When Mg₃Y₆Al₂In (Immm, no. 71) is calculated with PET-OMat-S (machine-learned potential), the transverse speed of sound in a polycrystal is 2.767 km/s and the elastic Debye temperature is 310.6 K.
When Au₄Sn₃GeAs₄ (P1, no. 1) is calculated with SevenNet-l3i5 (machine-learned potential), the transverse speed of sound in a polycrystal is 1.242 km/s and the elastic Debye temperature is 140.9 K.
When CaPb₂Br₂Cl₄ (Cm, no. 8) is calculated with rVV10, the transverse speed of sound in a polycrystal is 1.351 km/s and the elastic Debye temperature is 143.1 K.
We ran GGA-PBEsol on Ba3MgCd2O6 (C2) and found that its transverse speed of sound in a polycrystal is 2.071 km/s and its elastic Debye temperature is 263.4 K.
We ran GGA-PBEsol on InGa₅Al₂P₈ (R3m, no. 160) and found that its transverse speed of sound in a polycrystal is 3.525 km/s and its elastic Debye temperature is 423.8 K.
We ran HSEsol on CdPb₃Se₄ (Pm3̄m, no. 221) and found that its transverse speed of sound in a polycrystal is 1.944 km/s and its elastic Debye temperature is 215.3 K.
We ran GGA-PBEsol on Ga₂AlPN₂ (Imm2, no. 44) and found that its transverse speed of sound in a polycrystal is 3.985 km/s and its elastic Debye temperature is 551.7 K.
When SrPd₃PtAg (R3m, no. 160) is calculated with PET-OMAD-S (machine-learned potential), the transverse speed of sound in a polycrystal is 2.071 km/s and the elastic Debye temperature is 264.5 K.
When Cs₂ZnGeCl₆ (Fm3̄m, no. 225) is calculated with DFT-LDA, the transverse speed of sound in a polycrystal is 2.292 km/s and the elastic Debye temperature is 259.4 K.
We ran HSE12 on Pt₂CoAl (P4/mmm, no. 123) and found that its transverse speed of sound in a polycrystal is 2.572 km/s and its elastic Debye temperature is 355.1 K.
When GdTi₂Mn₃ (P4/mmm, no. 123) is calculated with GGA-PBEsol (remark: not the ground state), the transverse speed of sound in a polycrystal is 2.478 km/s and the elastic Debye temperature is 336.5 K.
When Ni₂SnPbO₆ (R3, no. 146) is calculated with HISS, the transverse speed of sound in a polycrystal is 3.193 km/s and the elastic Debye temperature is 474.1 K.
We ran SOGGA on CsBi2F7 (Cmmm) and found that its transverse speed of sound in a polycrystal is 1.748 km/s and its elastic Debye temperature is 217.4 K.
When AlB₂N₂P (I4̄m2, no. 119) is calculated with GGA-PBEsol, the transverse speed of sound in a polycrystal is 7.205 km/s and the elastic Debye temperature is 1126 K.
When BaEu₄Cd (P4/mmm, no. 123) is calculated with HSE (remark: doubtful: it relaxed to a cell whose proportions differ from the given one's by over 8%), the transverse speed of sound in a polycrystal is 1.281 km/s and the elastic Debye temperature is 116.9 K.
When LaLuPt₂ (Amm2, no. 38) is calculated with HSE, the transverse speed of sound in a polycrystal is 1.583 km/s and the elastic Debye temperature is 186.0 K.